[r2SCAN+rVV10//rev-vdW-DF2] solid Mo(C15H22)(CO)3 (C15H22 has SMILES Cc1ccc2c(c1)C(C)(C)CCCC2C), molecular crystal, space group P212121, 4 formula units per primitive cell, hypothetical packing copied from the Cr analogue (remark: the same calculation in rev-vdW-DF2 missed its lab check on differences between like compounds): energy of sublimation in the static-lattice approximation = 136.8 kJ/mol, Δ_subH at 298 K (approximated by static Δ_subE − 2RT) = 131.8 kJ/mol
[rev-vdW-DF2] solid C6H16Cl2GeN2 (SMILES CN(C)CC[N+](C)(C)[Ge-]([Cl])[Cl]), molecular crystal, space group P21/c, 4 formula units per primitive cell (remark: this method missed its lab check on differences between like compounds; this functional's sublimation energies depend on the pseudopotentials): energy of sublimation in the static-lattice approximation = 122.0 kJ/mol, Δ_subH at 298 K (approximated by static Δ_subE − 2RT) = 117.0 kJ/mol, negative of the intermolecular contribution to the lattice energy (−U_inter) = 146.7 kJ/mol, monomer relaxation energy E(optimized) − E(crystal geometry) = -24.8 kJ/mol
[rev-vdW-DF2] solid CH3GeNO (SMILES O=C=[N][GeH3]), molecular crystal, space group Pnma, 4 formula units per primitive cell (remark: this method missed its lab check on differences between like compounds; this functional's sublimation energies depend on the pseudopotentials): energy of sublimation in the static-lattice approximation = 53.5 kJ/mol, molar enthalpy of sublimation at T = 298 K = 47.2 kJ/mol, negative of the intermolecular contribution to the lattice energy (−U_inter) = 58.1 kJ/mol, monomer relaxation energy E(optimized) − E(crystal geometry) = -4.6 kJ/mol
[r2SCAN+rVV10//rev-vdW-DF2] solid Hf(thd)3(NO3), molecular crystal, space group P-1, 2 formula units per primitive cell, an ordered model of a disordered crystal (remark: the same calculation in rev-vdW-DF2 missed its lab check on differences between like compounds): energy of sublimation in the static-lattice approximation = 179.5 kJ/mol, Δ_subH at 298 K (approximated by static Δ_subE − 2RT) = 174.6 kJ/mol